1. K$_3$BiTe$_3$ (space group P2$_1$3, no. 198): DFT-HSE06 calculated E$_g$ (direct) 2.18 eV
2. Mg$_2$InO$_4$ (space group P1, no. 1): DFT-r2SCAN calculated E$_g$ (direct) 0.83 eV